{"compound": "Ba3HfTi2O9", "space_group": "Amm2", "system": "-2.25% biaxial strain in the (010) plane", "method": "r²SCAN", "lattice parameter a [Å]": 11.78, "b-axis lattice constant [Å]": 5.873, "length of lattice vector c [Å]": 5.700, "volumetric mass density [g/cm^3]": 6.996, "mean nearest-neighbour distance [Å]": 2.091, "minimum first-shell coordination distance d_min of Hf [Å]": 2.039}
{"compound": "Cu2CdSnS2Se2", "space_group": "P1", "method": "r²SCAN", "lattice parameter a [Å]": 5.711, "b-axis lattice constant [Å]": 5.727, "length of lattice vector c [Å]": 6.875, "volumetric mass density [g/cm^3]": 5.276, "mean nearest-neighbour distance [Å]": 2.382}
{"compound": "HfRhIn5", "space_group": "P4/mmm", "method": "r²SCAN", "lattice parameter a [Å]": 4.570, "length of lattice vector c [Å]": 7.231, "volumetric mass density [g/cm^3]": 9.407, "mean nearest-neighbour distance [Å]": 2.842, "minimum first-shell coordination distance d_min of Rh [Å]": 2.733, "distance from Rh to its farthest first-shell neighbor [Å]": 2.733}
{"compound": "Nb2Sn3SSe9", "space_group": "P3m1", "system": "+3% biaxial strain in the (0001) plane", "method": "r2SCAN+rVV10", "lattice parameter a [Å]": 3.801, "length of lattice vector c [Å]": 30.23, "volumetric mass density [g/cm^3]": 5.641, "mean nearest-neighbour distance [Å]": 2.679, "minimum first-shell coordination distance d_min of Nb [Å]": 2.664, "distance from Nb to its farthest first-shell neighbor [Å]": 2.665}